reaction Al(C2H5)2(dmap)* → Al(C2H5)2* + dmap* on Al-terminated θ-CuAl2(001), dmap: 1-dimethylamino-2-propoxide / r2SCAN+rVV10//rev-vdW-DF2 (remark: this method puts whole depositions too far uphill) / reaction energy (each species adsorbed separately) 0.04 eV
sinoite (disilicon dinitride oxide), aluminum-on-silicon substitution (AlSi), charge 0, spin 1/2, about C1 symmetry / hybrid DFT (HSE06) / net spin on all the Al atoms -0.01 electrons / net spin on all the N atoms 0.94 electrons / net spin on all the O atoms 0.07 electrons / net spin on all the Si atoms 0.00 electrons
amorphous InGaZnO_x (In/Ga/Zn molar ratio 10/1/1), O atom (bonded to 3 In and 1 Ga; 2.79 Å from the defect) at an O vacancy holding one H (charge -1; as H on metal; the missing O was bonded to 2 In and 1 Ga; nearest metals Ga at 2.0 Å, In at 2.7 Å, In at 3.0 Å, In at 3.1 Å and In at 3.4 Å) / HSE06 on r2SCAN geometries (remark: such values missed their lab check; a learned potential made the glass; it may ionize in a larger cell; metals trap two of the electrons, and in HSE06 such forms are almost never as stable as charge +1; includes a lasting rearrangement of the glass) / quadrupole coupling C_Q of ¹⁷O -2.02 MHz
gaseous InMe(OAc), name: (acetato)(methyl)indium / B2GP-PLYP-D3(BJ)//ωB97X-D3(BJ) (remark: not checked against measurements) / vertical ionization energy 7.56 eV / adiabatic ionization energy 6.47 eV / vertical electron affinity 1.29 eV / adiabatic electron affinity 1.81 eV / anion vertical detachment energy 2.26 eV
α-alumina (R-3c, #167), scandium-on-aluminum substitution (ScAl), neutral, 1e20 defects/cm³ / PBEsol (partly with r2SCAN force constants) + T-matrix and Boltzmann transport (remark: the same calculation in r2SCAN missed its lab check) / mean phonon-defect scattering rate from the mass change alone (2 THz) 0.038 ns⁻¹ / mean phonon-defect scattering rate from the mass change alone (3 THz) 0.23 ns⁻¹ / mean phonon-defect scattering rate from the mass change alone (4 THz) 0.93 ns⁻¹ / mean phonon-defect scattering rate from the mass change alone (6 THz) 13 ns⁻¹ / mean phonon-defect scattering rate from the mass change alone (8 THz) 39 ns⁻¹ / mean phonon-defect scattering rate from the mass change alone (12 THz) 22 ns⁻¹
SiHF2 adsorbed on Rh(211) / r2SCAN+rVV10//rev-vdW-DF2 (remark: the same calculation in rev-vdW-DF2 missed its lab check; some starts fell apart, so it may be short-lived; the slab's lower magnetic state isn't used) / formation energy (against HF(g), SiH4(g) and H2(g)) -3.97 eV
HfZrO4 (Pc), Mg on Hf's site next to interstitial H, polar orthorhombic phase, Hf and Zr in alternate (001) planes, charge -1, C1 symmetry, local vibrational mode: the highest of 2, mainly a stretch of O-H / DFT (r2SCAN) / harmonic wavenumber 3638 cm-1 / harmonic wavenumber (D in place of the defect's H) 2645 cm-1 / harmonic wavenumber (¹⁸O in place of ¹⁶O at an O 0.97 Å from the defect's H) 3627 cm-1
gaseous SnMe2I2, name: diiododimethyltin / r2SCAN-D4//ωB97X-D3(BJ) (remark: not checked against measurements; probably a little low, as the bonds to iodine come out too short) / anion vertical detachment energy 2.62 eV
wurtzite gallium nitride (P63mc, #186), germanium-on-gallium substitution (GeGa), charge +1, no free-carrier scattering, 1e20 defects/cm³, 300 K, relaxation-time approximation / HSE06 (partly with r2SCAN force constants) + T-matrix and Boltzmann transport (remark: the same calculation in r2SCAN missed its lab check on dopants that give free carriers; the defect's scattering is probably a little low) / phonon frequency (below which 50% of the heat is carried) 2.9 THz / phonon mean free path (below which 50% of the heat is carried) 550 nm
wurtzite CoO(0001) with 5.7 bridging OH per nm² (a model of cobalt's native oxide), reaction O-H* + Ru(EtCp)2 → O-Ru(EtCp)* + EtCpH (Ru(EtCp)2 = bis(ethylcyclopentadienyl)ruthenium) at a full inhibitor layer of aniline (bound by aniline + OH* → C6H6N* + H2O; 3.6 per nm²), 1.40 nm² cell / HSE06-D3(BJ)//r2SCAN+rVV10 (remark: not checked against measurements; other bonds change too) / reaction energy (from the separated reactants to the adsorbed products) 1.63 eV / reaction energy (from the separated reactants to the separated products) 1.77 eV
the first intermediate in the aqueous oxidation of the Ge-Si bond of Ge(SiH3)(OH)2-SiH3 (a cluster model of SiGe) by H2O2, 1 further explicit water, etchant at 1 mol/L, multistep oxidation; at this point: with the bond whole / B3LYP-D4/C-PCM / Ge-Si distance (bond to the leaving group) 2.462 Å
gaseous triazole, name: 1,2,4-triazole / ωB97M-V without VV10//ωB97X-D3(BJ) / dipole moment 2.87 D / mean static electronic polarizability 6.38 Å³
the reaction Ni(cyclo[CCHCHCHCH])* → Ni* + cyclo[CCHCHCHCH]* on Ni(111) / rev-vdW-DF2 (remark: the saddle has no imaginary mode on a rigid slab) / Ni-C distance in the transition state (breaking bond) 3.09 Å / net Bader charge on the adsorbate in the transition state -0.43 e / zero-point correction to the forward barrier -0.03 eV
Li2AgAl (F-43m) / RPBE (remark: not checked against measurements) / Fermi surface area summed over both spins 33.2 Å⁻² / mean Fermi velocity 10.2 ×10⁵ m/s / density of states at the Fermi level 0.338 states/(eV atom)
atomic F adsorbed on Co(0001) / rev-vdW-DF2 / shortest bond from adsorbate F to surface Co 2.06 Å
H2O(ads) → OH(ads) + H(ads) on RuAl(100) (Al termination, O precoverage 20.5 nm⁻²), 1.07 nm² cell / harmonic transition-state theory on rev-vdW-DF2 (remark: this method missed its lab check on clean surfaces' barriers; the layer has a lower arrangement that the search missed; the barrier may be too high, as the path starts above the reactants' lowest state; the surface itself rearranges; the layer rearranges into a higher form than its reference, and a lower one may exist; may include a further rebuilding of the surface) / log10 of the reaction probability per collision from the gas (300 °C, if the layer doesn't block it) -10.8
*CO2 → *CO + *O on Mo(110) predosed with carbon to 5.3 atoms nm⁻², 1.12 nm² cell / harmonic transition-state theory on optB88-vdW//rev-vdW-DF2 (remark: the same calculation in rev-vdW-DF2 missed its lab check on clean surfaces' barriers; the layer has a lower arrangement that the search missed; the surface itself rearranges; any barrier to entering the layer is left out) / log10 of the reaction probability per collision from the gas (300 °C, if the layer doesn't block it) 0.0
dissociative electron ionisation of an isolated InH2(OH2) molecule into InH(OH2)⁺, atomic hydrogen and 2 outgoing electrons / B2GP-PLYP-D3(BJ)//ωB97X-D3(BJ) (remark: not checked against measurements) / thermochemical threshold energy at 0 K 8.56 eV
Si(001)-(2×1):H at an in-plane strain of −1.5%, reaction SiH4(g) + H* → SiH3* + H2(g) (exchange with a surface group; the molecule's Si atom gives one of its own H atoms to the leaving group, and takes the surface's) at a surface Si atom, 2.29 nm² cell / r2SCAN+rVV10 / zero-point correction to the activation barrier (from the adsorbed state) -0.13 eV / zero-point correction to the transition-state energy (relative to the separated reactants) -0.09 eV / zero-point correction to the adsorption energy before reaction 0.04 eV / zero-point correction to the reaction energy (from the separated reactants to the separated products) -0.10 eV
(0001)-oriented graphite, one impact of a neutral 42 eV Ar atom, incident along the normal, on a line that passes 0.08 Å from C at the top and 1.36 Å from C at the top, slab at 0 K, depths below the host's highest atom, negative above it / r2SCAN molecular dynamics (remark: one trajectory, not a mean) / gain in potential energy (at 50 fs) 28.89 eV / gain in potential energy (at 83 fs) 18.61 eV / gain in potential energy (at 96.4 fs) 20.65 eV / gain in potential energy (at 107.9 fs) 21.08 eV / gain in potential energy (at 118.8 fs) 17.58 eV / gain in potential energy (at 130.6 fs) 18.98 eV
4H-silicon carbide, hafnium-on-silicon substitution (HfSi), on the 2a site with 4 C neighbours at a mean 1.88 Å / hybrid DFT (HSE06) / distance from the Hf atom to its nearest neighbour, C (charge 0) 2.09 Å / displacement of the Hf atom from the lattice site (charge 0) 0.06 Å
the reaction MeCpH* → (MeCp)* + H* on Ir(211), MeCpH: 1-methylcyclopentadiene / optB88-vdW//rev-vdW-DF2 (remark: the same calculation in rev-vdW-DF2 missed its lab check) / activation barrier from the adsorbed reactant 0.81 eV / energy of the transition state relative to the gas-phase reactant -2.48 eV
the gas-phase reaction MoO2Br2 + Si(OOH)(OSiH3)3 → MoO(OOSi(OSiH3)3)(OH)Br2, second reactant: a molecular model of a hydroperoxide; surface modeled: silica / ωB97M-V//ωB97X-D3(BJ) (remark: another of the model's groups binds in the highest saddle, which may lie too low) / Eckart tunneling factor at the highest transition state (100 °C) 3.3 / Eckart tunneling factor at the highest transition state (200 °C) 2 / Eckart tunneling factor at the highest transition state (300 °C) 1.6 / Eckart tunneling factor at the highest transition state (400 °C) 1.4
monoclinic Al7 Ga1 N8 (Cm, #8), interstitial nickel atom (Ni_i), an ordered alloy, with the pure elements as reservoirs / hybrid DFT (HSE06) (remark: a lower state may be missing; a hybrid suits this metal reservoir poorly; not checked against measurements) / formation energy with Fermi level in mid gap 4.47 eV / most stable charge with Fermi level in mid gap 1 e / formation energy with Fermi level at valence band top (charge +2) 0.03 eV / formation energy with Fermi level at valence band top (charge +1) 1.85 eV / formation energy with Fermi level at valence band top (charge 0) 4.75 eV / formation energy with Fermi level at valence band top (charge -2) 14.88 eV
ligand-exchange pathway from MoF5 + Zn(C2H5)2 to Mo(C2H5)F4 + Zn(C2H5)F in the gas phase / PBE0-D3(BJ)//ωB97X-D3(BJ) (remark: not checked against measurements) / reaction enthalpy at 298 K -50.4 kJ/mol
the aqueous cleavage of the Ti-O bond of Ti(OH)3-OTi(OH)3 (a cluster model of TiO2) by HCl, 3 further explicit waters, etchant at 1 mol/L, its parts already together, a path on which the metal first binds the new group / ωB97M-V/C-PCM//B3LYP-D4 (remark: this method missed its lab check; the metal has fewer neighbors than in many solids, so may react far more easily than its film; the metal may hold too few waters; ωB97M-V's barriers on metals are below measured ones; forms with a further bridge, which can be much lower, were left out) / Gibbs energy barrier at 25 °C (largest rise from the reactants or any minimum reached first) 54.7 kJ/mol / log10 of the Eyring rate per bond in s⁻¹ (25 °C, 1 mol/L of preassociated etchant) 3.2
ligand-exchange pathway from TaF5 + SiCl4 to TaClF4 + SiCl3F in the gas phase / PBE0-D3(BJ)//ωB97X-D3(BJ) (remark: not checked against measurements) / reaction enthalpy at 298 K -18.6 kJ/mol
amorphous Ga-Zn oxide (Ga:Zn = 5:1), Ga atom (bonded to 4 O; 2.47 Å from the defect) at an O vacancy holding two H (charge +2; as one H on metal and a hydroxyl; the missing O was bonded to 3 Ga; nearest metals Ga at 1.8 Å, Ga at 1.9 Å, Ga at 2.2 Å, Ga at 3.4 Å and Ga at 3.7 Å) / DFT (r2SCAN) (remark: such values missed their lab check; a learned potential made the glass) / quadrupole coupling C_Q of ⁷¹Ga -18.8 MHz / field-gradient asymmetry η 0.57
freestanding (111)-oriented HfO2 thin film 4 cation layers thick, cut from the ferroelectric orthorhombic Pca2_1 phase, polar axis c, with 4 H2O taken up on each face and 1 × (H⁺ taken off on the positive face and H⁺ added on the negative face) per 45 Å² cell / r2SCAN+rVV10 (remark: not checked against measurements) / mean bond length of OH bound to 2 cations (at the polarization's negative face) 2.19 Å / mean Bader charge of OH bound to 2 cations (at the polarization's negative face) -0.70 e / mean Bader charge of H2O bound to no cations (at the polarization's negative face) -0.02 e / mean bond length of H2O bound to 1 cation (at the polarization's negative face) 2.32 Å / mean Bader charge of H2O bound to 1 cation (at the polarization's negative face) 0.01 e
the reaction cyclo[CH(SiI3)CHCHCHCH]* → (Cp)* + SiI3* on Si-terminated TiSi(210) (axes b < c < a) / rev-vdW-DF2 (remark: not checked against measurements; an adsorbate has partly split) / reaction energy (each species adsorbed separately) -1.27 eV
gas-phase dissociative electron attachment e⁻ + RuCp(allyl) → Ru(allyl) + Cp⁻ / PBE0-D3(BJ)//ωB97X-D3(BJ) (remark: not checked against measurements) / thermochemical threshold energy at 0 K 2.55 eV
cubic platinum (Pt) (Fm-3m, #225), substrate-free layer, 1.76 nm thick, parallel to the (100) plane, 9 atomic layers / r2SCAN on rescaled PBEsol geometries (remark: this method missed its lab check on elements' work functions) / work function 5.73 eV